Computed values

Calculations on rhombohedral Br2 Fr1 K1 (space group R-3m) (in the FrKI2 lattice) with vdW-DF2 (remark: without LO-TO splitting) yield a maximum zone-center phonon frequency (no LO-TO splitting) of 84 cm^-1.
With M06-SX, we obtain for tetragonal In1 N2 Sc1 (space group P4/nmm) an average electron effective mass of 0.34 m_e.
With HSE06 hybrid DFT, we obtain for GdGaAl3 (space group I4mm) a lowest optical phonon frequency at Γ (imaginary shown as negative) of 91.52 cm^-1.
Calculations on Sc3Se2S2 (space group C2/m) (+2% biaxial strain in the (001) plane) with GGA-PBEsol yield a density of electronic states g(E) within roughly 0.2 eV on either side of the Fermi level of 0.295 states/eV per atom, a ΔE vs. the undeformed cell of 7.703 meV atom⁻¹ and a mean in-plane stress (negative in compression) of 2.902 GPa.
Calculations on trigonal zinc silicon nitride (space group P3m1) with MACE-MPA-0 (machine-learned potential) yield a lowest optical phonon frequency at Γ (imaginary shown as negative) of 162.0 cm^-1.
With GGA-PBEsol, we obtain for tetragonal As1 Ga1 In2 Sb2 (space group P-4m2) (at 6 GPa) a lowest optical phonon frequency at Γ (imaginary shown as negative) of 16.27 cm^-1.
Calculations on tetragonal Cl4 Rb2 Yb1 (space group I4/mmm) with PET-OMat-S (machine-learned potential) yield a lowest optical phonon frequency at Γ (imaginary shown as negative) of 35.07 cm^-1.
With GGA-PBEsol, we obtain for tetragonal Ge3 Si7 (space group I-4m2) a single-crystal elastic constant C13 of 56.60 GPa, a single-crystal elastic constant C33 of 143.9 GPa, a single-crystal elastic constant C44 of 69.91 GPa, a ν (Hill average) of 0.225, a hardness (Vickers, empirical estimate) of 8.780 GPa and a polycrystalline P-wave velocity of 7.033 km s⁻¹.
Calculations on tetragonal Ag1 Al3 As2 Te2 (space group P-4m2) with r2SCAN meta-GGA (remark: without LO-TO splitting) yield a maximum zone-center phonon frequency (no LO-TO splitting) of 377 cm^-1.
Calculations on rhombohedral Al1 H3 Rb3 Sb3 Sc2 (space group R3) with r2SCAN meta-GGA yield a theoretical direct gap Eg,dir of 1.845 eV.
Calculations on rhombohedral Al2 Ga3 P2 Sb3 (space group R3m) (biaxially strained by -0.5% in the (0001) plane) with PET-OMAD-S (machine-learned potential) yield an average volume per atom of 24.8 Å³/atom.
With GGA-PBEsol, we obtain for TaCr2 (space group Fd-3m) (+2% uniaxial strain along [111], other dimensions held) a density of electronic states g(E) within roughly 0.2 eV on either side of the Fermi level of 1.020 states/eV per atom, a ΔE vs. the undeformed cell of 6.184 meV atom⁻¹ and a uniaxial stress (+ tensile, − compressive) of 7.309 GPa.